Ru(CO)₄ + NH₃⁺ product channel in the gas-phase dissociation of Ru(CO)₄(NH₃)⁺ by ωB97M-V//ωB97X-D3(BJ) (remark: not checked against measurements) -> energy of dissociation at 0 K 4.36 eV
β-Si₃N₄, Ge substituting for N (Ge_{N}), charge +1, on the N site with 3 Si at 1.73 Å, atom: N with 3 Si at 1.85 Å and 1 Ge at 2.16 Å, 2.2 Å from the defect by r²SCAN -> ground-state Bader charge of N -2.18 e, shift in the QTAIM atomic charge of N from its value in the defect-free crystal 0.15 e
polar orthorhombic (Pca21) Hf0.5Zr0.5O2 with Gd on 6.25% of the cation sites and compensating vacancies on 1.56% of the O sites, (111) film at +2% biaxial strain, one quasi-random Hf15Zr15Gd2O63 cell by r²SCAN+rVV10 -> V per cation 34.69 Å³, mean displacement of the anions along the polar axis from the cubic fluorite positions 0.250 Å, σ_∥ (mean in-plane stress, tensile positive) 6.3 GPa
Cl on O's site in amorphous InGaZnO4 of low density (5.53 g/cm³), Fermi level at the conduction band minimum, against ½Cl2 and ½O2 by HSE06 (remark: a learned potential made the glass; not checked against measurements; some of its traps are shallow in r2SCAN, and may ionise in a larger cell) -> site-to-site variation (standard deviation) of ΔH_f for the defect with charge -1 0.66 eV
IrSi (Pnma), N interstitial migration by r²SCAN (remark: not checked against measurements; reaching this path from the most stable site may cost more) -> migration energy for three-dimensional diffusion excluding zero-point energy 1.59 eV, 3D migration energy barrier E_m with zero-point correction 1.54 eV
F_O defect in a-In-Zn-O (In/Zn = 1/1), mean over sites, Fermi level at the conduction band minimum, against ½F2 and ½O2 by r²SCAN (remark: a learned potential made the glass; not checked against measurements; the sites that gave a value needn't be typical; some sites trap no further electrons; some of its traps are shallow in r2SCAN, and may ionise in a larger cell) -> defect formation energy E^f[X^q] for q = -1 1.13 eV
pseudomorphic Nb on bare cubic TaN(100) by PBEsol (remark: the same calculation in r2SCAN+rVV10 missed its lab check on wetting; a layer relaxed to another structure in this method; a soft, vacancy-free slab, unlike the real crystal; the slab's layers can slide, which moves energies by 0.2 eV) -> formation energy per atom of monolayer 3 relative to the unstrained bulk metal -0.09 eV
V_O near the m-HfO₂(001)/a-SiO₂ interface, 0.5 Å into the monoclinic HfO2 from interface 2, at a site bonded to 2 Hf + 1 Si by r²SCAN (remark: one site in one model; the same calculation in HSE06 missed its lab check) -> Fermi level above the monoclinic HfO₂ VBM at which charge states 0 and -1 have equal formation energy 4.37 eV
CaCu₄In (F4̄3m), r2SCAN structure by PBEsol + Boltzmann transport with a constant mean free path (remark: not checked against measurements) -> relative resistivity change in a transverse magnetic field (orbital effect, averaged over three axes, B times mean free path of 100 T nm) 1.1 %, relative resistivity change in a transverse magnetic field (orbital effect, averaged over three axes, B times mean free path of 1000 T nm) 31 %, orbital Δρ/ρ (B ∥ I, three-axis average, Bℓ = 100 T nm) 0.58 %, orbital Δρ/ρ (B ∥ I, three-axis average, Bℓ = 1000 T nm) 13 %
ZrO₂ in the polar orthorhombic Pca2_1 structure with Al replacing 6.25% and Ce replacing 3.12% of the cations, charge-balanced by vacancies on 1.56% of the O sites, stress-free, one quasi-random Zr29Al2CeO63 cell by PBEsol (remark: not checked against measurements) -> a-axis lattice parameter 5.250 Å, lattice parameter b 5.047 Å, c-axis lattice parameter 5.059 Å
TiNI3 adsorbed on N/Ti-terminated TiN(100) by rev-vdW-DF2 -> d(Ti_ads–N_surf), shortest 2.01 Å, shortest Ti(adsorbate)–Ti(surface) bond length 2.77 Å, d(I_ads–Ti_surf), shortest 2.89 Å, d(N_ads–Ti_surf), shortest 1.84 Å, largest Ti-I bond length inside the adsorbate 2.98 Å, Ti–N bond length in the adsorbate 1.75 Å
an O vacancy in amorphous In-Ga-Zn oxide (In:Ga:Zn = 1:3:6) by HSE06 (remark: a learned potential made the glass; not checked against measurements) -> SD across samples of the long-range migration barrier (from the deepest site), charge +2 0.32 eV
Si self-diffusion along the Σ9 (221)[1-10] symmetric tilt grain boundary in diamond-cubic Si, charge 0 by DD-PBE0 (remark: not checked against measurements) -> E^f_SIA (Si) 2.71 eV
gaseous HfCl3(OSiMe3), name: trichloro(trimethylsiloxo)hafnium by ωB97M-V//ωB97X-D3(BJ) -> C 2p contribution to the orbital from which the electron is removed in vertical ionisation 54 %, O 2p contribution to the orbital from which the electron is removed in vertical ionisation 19 %, Si 3p contribution to the orbital from which the electron is removed in vertical ionisation 9 %, H 1s contribution to the orbital from which the electron is removed in vertical ionisation 6 %, Cl 3p contribution to the orbital from which the electron is removed in vertical ionisation 4 %, r_rms (ionized orbital, vertical ionization) 2.1 Å
gaseous AlEtCl2, name: dichloro(ethyl)aluminium by CCSD(T)//ωB97X-D3(BJ) (remark: not checked against measurements) -> adiabatic electron affinity EA_ad 0.85 eV, vertical detachment energy of the anion 1.94 eV
a-GaZnO (Ga:Zn = 1:1), Zn atom (neighbours O at 1.85 and 2.00 Å; nearest metal Ga at 2.71 Å; 2.17 Å from the defect) with the most spin in its sphere at an O vacancy (charge +1; the missing O was bonded to 2 Ga and 1 Zn; nearest metals Ga at 1.9 Å, Zn at 2.2 Å, Ga at 2.9 Å, Ga at 3.0 Å and Ga at 3.6 Å) by r²SCAN (remark: a learned potential made the glass; this form is never the stable one in HSE06) -> N_s↑ − N_s↓ in the atom's PAW sphere 0.081 electrons, p spin population ρ_p inside the atom's PAW sphere 0.067 electrons, d-orbital spin population in the atom's PAW sphere 0.001 electrons